When Co2Pd (Immm) (-3% (001) biaxial strain) is calculated with DFT-PBEsol, the average DOS within approximately ±0.2 eV of the Fermi level is 1.054 states/eV per atom, the average Fermi velocity is 2.948 10⁵ m/s, the spin polarization near the Fermi level is -74.07 %, the highest spin moment of any atom is 1.727 μB and the average of the two in-plane principal stresses (tension taken as positive) is -11.83 GPa. We ran DFT-r2SCAN on InScAl2N4 (P3m1) (+2% (10-10) biaxial strain, out-of-plane dimension fixed) and found that its calculated band gap is 1.9 eV. We ran WC on VNbC (P3m1) and found that its volume per atom is 12 Å^3/atom. We ran DFT-PBEsol on HfGe2Si3N8 (Pm) (+1.6% (100) biaxial strain) and found that its E_strained − E_unstrained is 5.329 meV/atom and its average of the two in-plane principal stresses (tension taken as positive) is 4.283 GPa.